{"formula": "rebonded SB steps on clean Si(001)-(2×1)", "case": "reaction SiH4(g) → SiH3* + H* (dissociative adsorption) at two neighbouring rebonded atoms at a step's foot (bare Si and bare Si), 4.73 nm² supercell", "xc": "transition-state theory on r2SCAN+rVV10", "remark": "this method missed its lab check on barriers; the steps were kept buckled, though a level form with spins is lower in some methods", "lg(k/s⁻¹), adsorbed state → TS, at 800 °C": 11.1, "lg(k/s⁻¹), adsorbed state → TS, at 1000 °C": 11.2}